Computed values

phonons alone in r2SCAN, at 300 K run on Ti3ZnN in Cmcm finished: r2SCAN electron mean free path at 300 K, including any spin-orbit correction = 3.4 nm, phonon-limited electrical resistivity at 300 K = 44.04 μΩ·cm
phonons alone in r2SCAN, at 300 K run on MgGa2 in Pbam finished: r2SCAN electron mean free path at 300 K, including any spin-orbit correction = 7.6 nm, ρ_ph(300 K) from r2SCAN with any SOC correction = 25.22 μΩ·cm
the Boltzmann equation for a metal (on r2SCAN's electron-phonon coupling, with PBEsol's spin-orbit correction) run on CaZr2Ir2 in I4/mmm finished: r2SCAN electron mean free path at 300 K, including any spin-orbit correction = 6.1 nm, phonon-limited electrical resistivity at 300 K = 34.96 μΩ·cm, 300 K resistivity of 8-nm-wide square nanowires from r2SCAN, corrected for spin-orbit interaction where applicable = 34.0 μΩ·cm, Drude momentum relaxation time of electrons at 300 K in r2SCAN, with any spin-orbit coupling correction included = 12.3 fs, resistivity along the most resistive direction divided by that along the least resistive (r²SCAN, any spin-orbit correction included) = 2.03, lowest principal value of ρ_e-ph at 300 K from r2SCAN with any correction for spin-orbit interaction = 23.15 μΩ·cm
the Boltzmann equation for a metal (on r2SCAN's electron-phonon coupling, with PBEsol's spin-orbit correction) run on Hf2TiC3 in P-3m1 finished: r2SCAN electron mean free path at 300 K, including any spin-orbit correction = 21.2 nm, phonon-limited electrical resistivity at 300 K = 15.27 μΩ·cm, 300 K resistivity of 8-nm-wide square nanowires from r2SCAN, corrected for spin-orbit interaction where applicable = 51.2 μΩ·cm, Drude momentum relaxation time of electrons at 300 K in r2SCAN, with any spin-orbit coupling correction included = 25.7 fs, resistivity along the most resistive direction divided by that along the least resistive (r²SCAN, any spin-orbit correction included) = 1.03, lowest principal value of ρ_e-ph at 300 K from r2SCAN with any correction for spin-orbit interaction = 14.93 μΩ·cm
the Boltzmann equation for a metal (on r2SCAN's electron-phonon coupling, with PBEsol's spin-orbit correction) run on rock-salt ScSb in Fm-3m finished: r2SCAN electron mean free path at 300 K, including any spin-orbit correction = 28.2 nm, ρ_ph(300 K) from r2SCAN with any SOC correction = 17.91 μΩ·cm, 300 K resistivity of 8-nm-wide square nanowires from r2SCAN, corrected for spin-orbit interaction where applicable = 65.5 μΩ·cm, τ_Drude(300 K) = 41.0 fs, resistivity along the most resistive direction divided by that along the least resistive (r²SCAN, any spin-orbit correction included) = 1.00, lowest principal value of ρ_e-ph at 300 K from r2SCAN with any correction for spin-orbit interaction = 17.91 μΩ·cm
phonons alone in r2SCAN, at 300 K run on Nb3Ga2 in P4/mbm finished: r2SCAN electron mean free path at 300 K, including any spin-orbit correction = 10.2 nm, phonon-limited electrical resistivity at 300 K = 18.79 μΩ·cm
phonons alone in r2SCAN, at 300 K run on 4H-silver in P6_3/mmc finished: r2SCAN electron mean free path at 300 K, including any spin-orbit correction = 45.4 nm, ρ_ph(300 K) from r2SCAN with any SOC correction = 1.96 μΩ·cm
phonons alone in r2SCAN, at 300 K run on KNa8In4 in I4/mmm finished: r2SCAN electron mean free path at 300 K, including any spin-orbit correction = 10.1 nm, ρ_ph(300 K) from r2SCAN with any SOC correction = 18.38 μΩ·cm